Calculated properties

r2SCAN on r2SCAN+rVV10 geometries run on hydroxylated (0001) surface of wurtzite ZnO with 5.6 bridging OH groups per nm², surface Zn atom (bonded to H and 3 O; 1.1 Å below the adsorbate-free surface's top heavy atom) beside intact adsorbed SiH4, coverage 0.92 per nm² (remark: the slab has an unscreened polarization field; at best metastable, as a reacted form is lower; a bond of the surface opens) finished: ground-state QTAIM charge of Zn = 1.22 e, final-state partial charge on Zn from Bader analysis, including the charge of the core hole = 1.77 e